## tetragonal barium tungsten fluoride BaWF8 (P4/nmm, No. 129)
DFT (r2SCAN) results
magnetic moment: 0.00 μB per atom

## hexagonal scandium boride Sc3B (P-6m2, No. 187)
DFT (r2SCAN) results
remark: the magnetic order is undecided
magnetic moment: 0.41 μB per atom

## monoclinic AlGeTaO6 (P2/c, No. 13)
r2SCAN+U results
magnetic moment: 0.00 μB per atom

## tetragonal Co2RuIr intermetallic (I-4m2, No. 119)
DFT (r2SCAN) results
magnetic moment: 1.02 μB per atom

## monoclinic nickel indium carbide NiIn4C2 (P21, No. 4)
DFT (r2SCAN) results
magnetic moment: 0.00 μB per atom

## triclinic Ni6Ir intermetallic (P-1, No. 2)
DFT (r2SCAN) results
magnetic moment: 0.76 μB per atom

## trigonal copper gold selenide CuAu5Se3 (P-3m1, No. 164)
r2SCAN+rVV10 results
magnetic moment: 0.00 μB per atom

## monoclinic TaAg2XeF11 (C2/c, No. 15)
HSE06+D3 results
magnetic moment: 0.00 μB per atom

## cubic cesium sulfide Cs2S (Fm-3m, No. 225)
DFT (r2SCAN) results
magnetic moment: 0.00 μB per atom

## BaCoInO4 (Pc)
r2SCAN+U results
magnetic moment: 0.00 μB per atom

## In7Si2 (P21/m)
DFT (r2SCAN) results
magnetic moment: 0.00 μB per atom

## Cr6PdGa4 (P4/mmm)
DFT-PBEsol results
magnetic moment: 0.02 μB per atom

## tetragonal PdS2O7 (I4/m, No. 87)
vdW-DF-cx results
magnetic moment: 0.00 μB per atom

## orthorhombic hafnium vanadium nitride Hf2VN4 (Pnma, No. 62)
DFT (r2SCAN) results
magnetic moment: 0.00 μB per atom

## GdBi3O6 (Pa-3)
r2SCAN+rVV10 results
remark: the magnetic order is undecided
magnetic moment: 0.70 μB per atom

## orthorhombic Se2Br2 (Aea2, No. 41)
r2SCAN+rVV10 results
magnetic moment: 0.00 μB per atom

## monoclinic Nd2PbSi2Se8 (Cc, No. 9)
r2SCAN+rVV10 results
remark: 4f moments left out
magnetic moment: 0.00 μB per atom

## monoclinic strontium yttrium bismuth selenide Sr2YBiSe5 (Cm, No. 8)
DFT (r2SCAN) results
magnetic moment: 0.00 μB per atom

## monoclinic nickel scandium telluride Ni2Sc2Te5 (C2/m, No. 12)
r2SCAN+rVV10 results
remark: the magnetic order is undecided
magnetic moment: 0.02 μB per atom

## tetragonal TiCo8 intermetallic (I4/mmm, No. 139)
DFT (r2SCAN) results
magnetic moment: 1.38 μB per atom

## tetragonal Al4As2Se3 (I41/amd, No. 141)
r2SCAN+rVV10 results
magnetic moment: 0.00 μB per atom

## CoGaNbO6 (P-1)
r2SCAN+U results
remark: the magnetic order is undecided
magnetic moment: 0.11 μB per atom

## tetragonal HfTiMoAu intermetallic (P4/nmm, No. 129)
DFT (r2SCAN) results
magnetic moment: 0.00 μB per atom

## tetragonal chromium cobalt hydride Cr4Co11H15 (I4/m, No. 87)
DFT (r2SCAN) results
magnetic moment: 0.00 μB per atom

## rhombohedral Re4Mo8CoZn7Li4O48 (R3m, No. 160)
r2SCAN+U results
remark: the magnetic order is undecided
magnetic moment: 0.04 μB per atom

## orthorhombic ruthenium silver phosphide Ru2AgP3 (Cmc21, No. 36)
r2SCAN+rVV10 results
magnetic moment: 0.00 μB per atom

## orthorhombic strontium bismuth niobium oxide SrBiNbO5 (Pnma, No. 62)
r2SCAN+rVV10 results
magnetic moment: 0.00 μB per atom

## tetragonal copper vanadium sulfide Cu3VS3 (P42/mnm, No. 136)
r2SCAN+rVV10 results
magnetic moment: 0.00 μB per atom

## Mg3SnO (Pm-3m)
r2SCAN+rVV10 results
magnetic moment: 0.00 μB per atom

## LaMn2Au4 (I4/mmm)
DFT (r2SCAN) results
magnetic moment: 0.00 μB per atom

## cubic cadmium technetium oxide Cd6TcO8 (Fm-3m, No. 225)
DFT (r2SCAN) results
magnetic moment: 0.00 μB per atom

## orthorhombic gallium vanadium oxide GaV12O30 (Pmm2, No. 25)
DFT (r2SCAN) results
remark: the magnetic order is undecided
magnetic moment: 0.02 μB per atom